Computed values

Q: What does r2SCAN+rVV10 give for Ag2InSbO6 in P-1?
A: The ρ is 7.03 g cm⁻³, the energy relative to competing phases is 34 meV per atom, the atomisation energy per atom is 4.00 eV per atom and the density of states at the Fermi level is 0.19 per eV per atom.

Task: estimate the r2SCAN+U result for ZnNiBO4 in Pnma.
Answer: G 82 GPa and Young's modulus of elasticity 214 GPa